First-principles data

AlLaBa$_{2}$S$_{5}$ (Cmc2$_{1}$, no. 36) (evaluated at temperature T = 300 K) was studied in r²SCAN+rVV10, where its 3rd-order/2nd-order force ratio in percent for thermal displacements with classical statistics equals 20, its 4ph percentage of the scattering rate of heat-carrying modes equals 8 and its tunnelling contribution as a percentage of thermal conductivity equals 6. Within r2SCAN, La$_{3}$NS$_{3}$ (Pnma, no. 62) (evaluated at temperature T = 600 K) is found to have a 3rd-order/2nd-order force ratio in percent for thermal displacements with classical statistics of 22, a 4ph percentage of the scattering rate of heat-carrying modes of 11 and a tunnelling contribution as a percentage of thermal conductivity of 21. Within r2SCAN, Ba2Ta2TeO10 (Pbca) (at 600 K) is found to have a 3rd-order/2nd-order force ratio in percent for thermal displacements with classical statistics of 19, a 4ph percentage of the scattering rate of heat-carrying modes of 10 and a tunnelling contribution as a percentage of thermal conductivity of 33. Within r²SCAN+rVV10, EuMg2Sb2 (P-3m1) (at 300 K) is found to have a 3rd-order/2nd-order force ratio in percent for thermal displacements with classical statistics of 20, a 4ph percentage of the scattering rate of heat-carrying modes of 14 and a tunnelling contribution as a percentage of thermal conductivity of 1. Within r²SCAN+rVV10, Fe$_{2}$RaSe$_{4}$ (I4/m, no. 87) (evaluated at temperature T = 300 K) is found to have a 3rd-order/2nd-order force ratio in percent for thermal displacements with classical statistics of 20, a 4ph percentage of the scattering rate of heat-carrying modes of 19 and a tunnelling contribution as a percentage of thermal conductivity of 6. Within r²SCAN+U, manganese dihydrogen diphosphate (C2/c, no. 15) (evaluated at temperature T = 300 K) is found to have a 3rd-order/2nd-order force ratio in percent for thermal displacements with classical statistics of 14, a 4ph percentage of the scattering rate of heat-carrying modes of 16 and a tunnelling contribution as a percentage of thermal conductivity of 14. SrCaSn (Pnma) (at 300 K) was studied in r2SCAN, where its 3rd-order/2nd-order force ratio in percent for thermal displacements with classical statistics equals 18, its 4ph percentage of the scattering rate of heat-carrying modes equals 12 and its tunnelling contribution as a percentage of thermal conductivity equals 5. Within r²SCAN+U, nickel molybdate (Cmcm, no. 63) (evaluated at temperature T = 300 K) is found to have a 3rd-order/2nd-order force ratio in percent for thermal displacements with classical statistics of 14, a 4ph percentage of the scattering rate of heat-carrying modes of 5 and a tunnelling contribution as a percentage of thermal conductivity of 3. Within r²SCAN+U, FeP$_{3}$O$_{11}$ (C2/c, no. 15) (evaluated at temperature T = 600 K) is found to have a 3rd-order/2nd-order force ratio in percent for thermal displacements with classical statistics of 19, a 4ph percentage of the scattering rate of heat-carrying modes of 32 and a tunnelling contribution as a percentage of thermal conductivity of 34. Within r2SCAN, MnRh2Se4 (Fd-3m) (at 600 K) is found to have a 3rd-order/2nd-order force ratio in percent for thermal displacements with classical statistics of 23, a 4ph percentage of the scattering rate of heat-carrying modes of 8 and a tunnelling contribution as a percentage of thermal conductivity of 4. Within r2SCAN, Rh$_{2}$Ba$_{3}$O$_{9}$ (R$\bar{3}$c, no. 167) (evaluated at temperature T = 600 K) is found to have a 3rd-order/2nd-order force ratio in percent for thermal displacements with classical statistics of 24, a 4ph percentage of the scattering rate of heat-carrying modes of 17 and a tunnelling contribution as a percentage of thermal conductivity of 24. ScZn$_{2}$SbO$_{6}$ (R3, no. 146) (evaluated at temperature T = 600 K) was studied in r2SCAN, where its 3rd-order/2nd-order force ratio in percent for thermal displacements with classical statistics equals 22, its 4ph percentage of the scattering rate of heat-carrying modes equals 27 and its tunnelling contribution as a percentage of thermal conductivity equals 30.